Calculated properties

At the DFT-HSE06 level, the (100) surface of MgHg2Te3 in Cmc21 (13.7 Å film) shows a computed smallest direct gap of 1.796 eV.
At the DFT-PBEsol level, Sb4P3Se in Pm shows a density of states within about 0.4 eV of the Fermi level of 0.372 states/eV per atom.
At the DFT-r2SCAN level, As at the O position (next to 1 Te) in γ-tellurium dioxide (1 out of 16) shows a net spin moment of the cell of 1 μB and a largest spin moment on one atom of 0.499 μB.
At the optB88-vdW level, the (100) face of Pb3Sn2S4Se in I4mm (4.2 Å thin film) shows an ionization energy of 4.76 eV.